Calculated properties

NiTeO4 in P21/c | r2SCAN+U | mass per unit volume 6.29 g/cm3 | decomposition energy ΔE<sub>d</sub> (compound minus competing phases) -55 meV/atom
Cu8InGa7O16 in C2/m | r2SCANh | ΔH<sub>f</sub> -1.51 eV atom⁻¹
Sc-Ag-Cd compound ScAg<sub>2</sub>Cd in Fm-3m, cubic | r2SCAN meta-GGA | mass per unit volume 8.20 g/cm3 | decomposition energy ΔE<sub>d</sub> (compound minus competing phases) -4 meV/atom | atomisation energy per atom 2.95 eV atom⁻¹ | D(E<sub>F</sub>) 0.62 per eV per atom
calcium tantalum oxide Ca<sub>4</sub>Ta<sub>2</sub>O<sub>9</sub> in P-3c1, trigonal | r2SCAN meta-GGA | ΔH<sub>f</sub> -3.33 eV atom⁻¹
CrFe3 in Pm-3m | r2SCAN meta-GGA | mass per unit volume 7.63 g/cm3 | decomposition energy ΔE<sub>d</sub> (compound minus competing phases) 156 meV/atom | atomisation energy per atom 4.21 eV atom⁻¹ | D(E<sub>F</sub>) 0.75 per eV per atom
bismuth magnesium oxide BiMg<sub>2</sub>O<sub>4</sub> in Fd-3m, cubic, (210)-oriented surface | r2SCAN meta-GGA | surface energy per unit area 1.04 J/m^2
Mn5Ir2 in C2/m | r2SCAN meta-GGA | B<sub>0</sub> 141 GPa
LiGeTe<sub>2</sub> in P-1, triclinic | DD-r2SCANH with spin-orbit coupling | DD-r2SCANH minimum direct gap minus fundamental gap 0.28 eV
SrPtTeO<sub>6</sub> in P312, trigonal | r2SCAN meta-GGA | mass per unit volume 6.56 g/cm3 | decomposition energy ΔE<sub>d</sub> (compound minus competing phases) -56 meV/atom | atomisation energy per atom 4.55 eV atom⁻¹
Hf-Co-Cd compound Hf<sub>4</sub>Co<sub>2</sub>Cd<sub>5</sub> in P2/m, monoclinic, O interstitial (O<sub>i</sub>) | r2SCAN meta-GGA | binding energy of a single interstitial O atom 4.01 eV | effective volume of one added oxygen atom 11.0 Å^3 | change in the cell's net magnetic moment due to a single oxygen interstitial 0.03 μ_B
Ti-Ru-Al compound TiRu<sub>4</sub>Al<sub>3</sub> in I4/mmm, tetragonal, (114)-oriented surface | RPBE | electron work function 4.52 eV
Pd<sub>8</sub>GeSe<sub>15</sub>O<sub>40</sub> in P1, triclinic | HSE06+D3 | magnetization M 0.00 μB/atom
Er-Zn compound ErZn<sub>12</sub> in I4/mmm, tetragonal | r2SCAN meta-GGA | B<sub>0</sub> 97 GPa
yavapaiite-type BaHf(PO<sub>4</sub>)<sub>2</sub> | r2SCAN+rVV10 | mass per unit volume 4.80 g/cm3 | decomposition energy ΔE<sub>d</sub> (compound minus competing phases) -13 meV/atom | atomisation energy per atom 6.37 eV atom⁻¹
yttrium platinum aluminum silicide Y<sub>2</sub>Pt<sub>4</sub>AlSi<sub>3</sub> in P-4m2, tetragonal | r2SCAN meta-GGA | B<sub>0</sub> 161 GPa
YGeSi in Cmcm, orthorhombic | r2SCAN meta-GGA | ΔH<sub>f</sub> -0.60 eV atom⁻¹
niobium vanadium carbide NbVC in P3m1, trigonal | r2SCAN meta-GGA | elongation of the equilibrium crystal shape 1 | flatness of the Wulff construction 1.07 | largest {hkl} Wulff area fraction 65 % | weighted surface energy γ̄ (Wulff shape) 2.57 J/m^2 | energy of formation of a 5 nm nanocrystal -0.238 eV atom⁻¹ | equilibrium crystal shape (ECS) sphericity Ψ 0.89
Li-Mg compound Li<sub>7</sub>Mg<sub>6</sub> in R-3m, rhombohedral | r2SCAN meta-GGA | mean atomic volume 20.2 Å³/atom
CaGa2Ge2O8 in C2/c | HSE06 hybrid DFT | calculated smallest direct band-gap energy E<sub>g</sub>,dir 5.05 eV
pyrochlore yttrium digermanate in Fd-3m, cubic | r2SCAN+rVV10 | ΔH<sub>f</sub> -2.93 eV atom⁻¹
Cd<sub>2</sub>SnSiP<sub>4</sub> (102) surface in I-4, tetragonal | r2SCAN meta-GGA | surface energy per unit area 0.77 J/m^2
magnesium zinc oxide Mg<sub>4</sub>ZnO<sub>5</sub> in C2/m, monoclinic | DD-RSH-CAM with spin-orbit coupling | calculated smallest vertical gap relative to the band gap E<sub>g</sub>, both from DD-RSH-CAM 0.22 eV
thallium neodymium telluride TlNd<sub>3</sub>Te<sub>2</sub> in C2/m, monoclinic | r2SCAN meta-GGA | elastic shear modulus 28 GPa | Young modulus 73 GPa
NbBe<sub>16</sub>Sn<sub>7</sub>Ge<sub>8</sub>As<sub>32</sub> in P-4, tetragonal | HSE06 hybrid DFT | calculated bandgap 1.04 eV